BaIn2Ge2As2 in P-3m1 by r2SCAN+rVV10 => shear modulus G 36 GPa, modulus of elasticity in tension 88 GPa
Na2CaLaV4O10F2 in Pm, monoclinic by DFT (r2SCAN) => ΔEf -2.94 eV/atom